Calculations on a S_Si center in 4H-silicon carbide (4H host, defect with charge 0 and Cs point-group symmetry) with HSE06 at r2SCAN's lattice yield a mean distance from S to 3 C neighbours (for the defect's S) of 1.803 Å.